At the SevenNet-0 (machine-learned potential) level, a (110) slab of beta-Co (8.6 Å film) shows a γ_surf of 2.25 J/m^2. When Co (Fm-3m) is measured, the mean surface energy is 1.95 J/m² (solid at melting point).
According to PBEsol, a (0001) slab of phenacite-type Ge3N4 (4.6 Å film) has a γ_surf of 2.24 J/m^2.
At the PET-OMat-S (machine-learned potential) level, the (001) surface of orthorhombic CuS in Cmcm (5.5 Å film) shows a γ_surf of 0.66 J/m^2.
At the rigid-ion Morse (force field) level, a (001) slab of pyrite-type GeO2 (4.8 Å film) shows a γ_surf of 1.73 J/m^2.
At the SevenNet-0 (machine-learned potential) level, the (001) surface of ZnSnO3 in C2/m (5.9 Å film) shows a γ_surf of 0.58 J/m^2.
At the EAM (force field) level, the (0001) surface of hcp Cu in P63/mmc (6.2 Å film) shows a γ_surf of 1.51 J/m^2. In experiments on Cu (Fm-3m), the mean surface energy is 1.78 J/m².
At the r2SCAN level, the (001) surface of β-SbO2 in C2/c (11.7 Å film) shows a γ_surf of 1.79 J/m^2.
At the RPBE level, a (11-20) slab of CuPt-type GaAs0.5Sb0.5 (8.5 Å film) (remark: doubtful: it includes the strain energy of another functional's geometry) shows a γ_surf of 0.33 J/m^2.
At the PET-OMat-S (machine-learned potential) level, a (100) slab of Ru5Si3 in Pbam, No. 55 (13.0 Å film) shows a γ_surf of 2.42 J/m^2.
According to optB88-vdW, a (001) slab of TaAs2 in C2/m, No. 12 (20.2 Å film) (remark: doubtful: it includes the strain energy of another functional's geometry) has a γ_surf of 1.92 J/m^2.
At the PBE level, the (11-20) surface of Si2CGe in P3m1 (8.7 Å film) shows a γ_surf of 0.20 J/m^2.
According to CHGNet 0.3.0+D3(BJ) (machine-learned potential), a (11-20) slab of HT-LiCoO2 (4.3 Å film) has a γ_surf of 1.25 J/m^2.
At the SCAN level, the (100) surface of GaAl4Sb5 in Imm2 (6.5 Å film) (remark: doubtful: it includes the strain energy of another functional's geometry) shows a γ_surf of 0.70 J/m^2.
According to PBEsol, a (100) slab of rutile-type IrO2 (4.5 Å film) has a γ_surf of 2.13 J/m^2.
According to r2SCAN, the (010) surface of TiWGa6 in C2/m (7.6 Å film) (remark: doubtful: it includes the strain energy of another functional's geometry) has a γ_surf of 1.49 J/m^2.
At the PW91 level, the (110) surface of B2 IrAl in Pm-3m (12.7 Å film) (remark: doubtful: it includes the strain energy of another functional's geometry) shows a γ_surf of 1.64 J/m^2.
According to PBEsol+D3(BJ), a (110) slab of cubic BaCl2 in Fm-3m, No. 225 (12.9 Å film) has a γ_surf of 0.49 J/m^2.
At the PBE level, a (11-20) slab of MgLu in P-6m2, No. 187 (8.2 Å film) (remark: doubtful: it includes the strain energy of another functional's geometry) shows a γ_surf of 0.85 J/m^2.
At the MACE-MPA-0 (machine-learned potential) level, a (010) slab of PdNiGe2 in P2_1/m, No. 11 (3.6 Å film) shows a γ_surf of 0.89 J/m^2.
According to PBE, a (001) slab of NiAsSe in P2_13, No. 198 (11.8 Å film) has a γ_surf of 0.46 J/m^2.
At the PBE level, a (11-20) slab of CuPt-type In0.5Ga0.5P (6.1 Å film) shows a γ_surf of 0.64 J/m^2.
At the PET-OMat-S (machine-learned potential) level, a (101) slab of gamma-TiCu in P4/nmm, No. 129 (8.3 Å film) shows a γ_surf of 2.14 J/m^2.
At the PET-OMat-S (machine-learned potential) level, a (100) slab of TiVGe2Si2 in C2, No. 5 (6.2 Å film) shows a γ_surf of 1.58 J/m^2.
According to SevenNet-0 (machine-learned potential), a (100) slab of alpha-CdSO4 in Pmn2_1, No. 31 (6.5 Å film) has a γ_surf of 0.30 J/m^2.